Simulation summary

r²SCAN's bands fitted to HSE06's (with spin-orbit coupling) run on CdIn2GeN4 [I-42m] finished: band-gap energy of the bands employed, from HSE06 with spin-orbit coupling (SOC) = 1.15 eV